Computed values

Al2GaAs2Sb in I-4m2 was studied in DFT (PBE), where its calculated smallest direct gap equals 0.770 eV.

rock-salt CaS (-0.8% biaxial strain in the (111) plane) was studied in PBE+D3, where its energy relative to the unstrained cell equals 1.109 meV/atom and its mean in-plane stress, positive in tension equals -0.926 GPa.

Within DFT-LDA, FeMg2Br6 in Fm-3m is found to have a density of states within about 0.2 eV of the Fermi level of 0.818 states/eV per atom, a spin polarisation near the Fermi level of -24.64 % and a largest spin moment on one atom of 3.248 μB.

Within PET-OMAD-S (machine-learned potential), SrSn3Te4 in Pm-3m is found to have a transverse speed of sound in a polycrystal of 1.871 km/s and an elastic Debye temperature of 194.5 K.